DFT results

orthorhombic PZT 50/50 (Pmm2) ((001) biaxial strain, ε = +1.5%) was studied in MACE-MPA-0 (machine-learned potential), where its volume per atom equals 14.5 Å³ per atom. cubic platinum(II) sulfide (F-43m) was studied in hybrid DFT (HSE06) (remark: doubtful: it includes the strain energy of another functional's geometry), where its total-energy difference E − E_P42/mmc equals 701.1 meV atom⁻¹. Within PET-OMat-S (machine-learned potential), orthorhombic Ba3Pd2Zn2 (Immm) is found to have a B0 of 26 GPa. Within GAM, orthorhombic Cu2HgGeSe2Te2 (Amm2) (+3.6% axial strain along [100] at fixed cross-section) is found to have an E_strain of 6.448 meV atom⁻¹ and a σ (uniaxial, tension positive) of 2.021 GPa. monoclinic Cs4CdZnGe2 (C2/m) ((001) biaxial strain, ε = -3%) was studied in r2SCANh, where its calculated energy band gap equals 1.07 eV. Within MACE-MPA-0+D3(BJ) (machine-learned potential), rhombohedral ScAl2CNO (R-3m) is found to have a volume per atom of 11.0 Å³ per atom. NbPd3Au5 (Imm2) was studied in DFT (r2SCAN), where its formation energy equals -0.16 eV/atom. tetragonal Ta5Ga3 (I4/mcm) was studied in DFT (r2SCAN), where its electronic density of states near the Fermi level (within about 0.4 eV) equals 0.536 states/eV per atom. orthorhombic NbPt3 (Pmmn) was studied in SCAN, where its electronic density of states near the Fermi level (within about 0.2 eV) equals 0.580 states/eV per atom. tetragonal Ni6CuAgGa4 (I4/mmm) was studied in BEEF-vdW, where its volume per atom equals 12.8 Å³ per atom. trigonal ZrV2SnSe8 (P-3m1) (moments aligned ferromagnetically) was studied in rev-vdW-DF2, where its volume per atom equals 22.8 Å³ per atom. triclinic Ag3AuCd2O8 (P-1) was studied in evGW0@r2SCAN, where its calculated direct band gap equals 2.244 eV. monoclinic KCuZnO2 (C2/m) was studied in DFT (r2SCAN), where its formation energy equals -1.13 eV/atom. Within DFT-PBE, orthorhombic MoCrRuB2 (Pnnm) is found to have a net magnetization of 0.00 μB per atom. Within r2SCAN+rVV10, MoSn2S2Se4 (P3m1) (at 3 GPa) is found to have a volume per atom of 21.7 Å³ per atom. Within SevenNet-0 (machine-learned potential), rhombohedral CoMn2VO6 (R3) (remark: without LO-TO splitting) is found to have a highest Γ-point phonon frequency of 628 1/cm. cubic Cs2PbHgCl6 (Fm-3m) (-2.4% strain applied along the [111] axis) was studied in MS2, where its calculated direct band gap equals 2.352 eV. LiAuSe (Cmcm) was studied in DFT (r2SCAN), where its effective mass of electrons equals 0.41 m_0. Within DFT (LDA), ZrCd3 (Pm-3m) is found to have an electronic density of states near the Fermi level (within about 0.2 eV) of 0.834 states/eV per atom and an average Fermi velocity of 3.828 10⁵ m/s. rhombohedral Sr3Bi2S4Te2 (R-3m) was studied in rVV10, where its volume per atom equals 30.1 Å³ per atom. Within HSE06+D3(BJ), monoclinic ZrSn2S2Te2Se2 (C2/m) is found to have a calculated energy band gap of 0.00 eV. Within DFT (r2SCAN), tetragonal VRh8 (I4/mmm) (6 GPa) is found to have a volume per atom of 13.3 Å³ per atom. rhombohedral KFeF6 (R-3) (with the lattice vectors of KOsF6) was studied in DFT (r2SCAN), where its net magnetization equals 0.38 μB per atom. Within r2SCAN+D3(BJ), tetragonal NaCuC2 (P4/mmm) is found to have a harmonic mean of the directional hole effective masses of 1.545 m_0. ZrCoGa2 (Cmcm) was studied in DFT (LDA) (remark: doubtful: it includes the strain energy of another functional's geometry), where its formation energy equals -0.62 eV/atom. Within DFT (r2SCAN), Ba2CuPd3Zn4 (C222) is found to have a theoretical density of 7.317 g/cm3, a nearest-neighbor distance averaged over all atoms of 2.705 Å, a cell parameter a of 6.580 Å, a unit cell dimension b of 10.14 Å, a cell parameter along the c axis of 6.249 Å and an average distance from the Cu site to its 4 nearest neighbors of 2.519 Å. Within r2SCAN+rVV10, rhombohedral TiMo2Ni (R-3m) is found to have an electronic density of states near the Fermi level (within about 0.2 eV) of 1.232 states/eV per atom and an average Fermi velocity of 2.694 10⁵ m/s. tetragonal Ta2WGe2 (P4/mbm) was studied in hybrid DFT (HSE06), where its B0 equals 223 GPa. tetragonal CaSnS2 (P4/nmm) (P21/m before relaxation) was studied in hybrid DFT (HSE06), where its formation energy equals -1.30 eV/atom. Within RPA@r2SCAN, rhombohedral NaScO2 (R-3m) is found to have a formation energy of -2.87 eV/atom. hexaiodobenzene (C6I6) ((001) biaxial strain, ε∥ = -2.25%, ε⊥ = 0) was studied in HSE06+D3, where its calculated direct band gap equals 2.193 eV and its harmonic mean of the directional hole effective masses equals 1.464 m_0. Within rVV10, rhombohedral Sn2Te3 (R-3m) ((0001) biaxial strain, ε = +3%) is found to have an out-of-plane strain normal to (0001) of -4.848 %.